Calculated properties

rev-vdW-DF2 run on MoOI adsorbed on Mo(111) finished: shortest bond from adsorbate Mo to surface Mo = 2.51 Å, shortest bond from adsorbate I to surface Mo = 2.86 Å, shortest bond from adsorbate O to surface Mo = 1.94 Å, Mo-I bond length within the adsorbate = 2.91 Å, Mo-O bond length within the adsorbate = 1.92 Å